Crystal; Space group; Case; Method; Remark; Hole eff. mass (directional harmonic avg.) [m₀]
Ba4GeSeTe4; R3m; -; rSCAN; -; 0.516
fluorite cadmium fluoride; Fm-3m; -4.5% axial strain in the [110] direction; PBEsol+SOC; doubtful; 2.044
AlIn2N3; P-3m1; -; r2SCAN; doubtful; 0.686
high cristobalite (silica); -; +3.6% axial strain in the [001] direction; PBE; doubtful; 1.380
In5AlAs6; P-4m2; external pressure of 6 GPa; PBEsol; -; 0.071
cubic perovskite STO; -; -; PW91; doubtful; 1.179
Li2GeMoO6; R-3; -; LDA; -; 1.914
lithium nitride hydride; I41/a; -; PBE; -; 2.511